* VMgO3 [Cmcm, no. 63], (010) slab, 5.1 Å thick film: HSE12s (remark: doubtful: it includes the strain energy of another functional's geometry) surface energy 0.84 J/m2
* Ni9Ga3B2C [P-3m1]: PBEsol volume 10.6 Å³/atom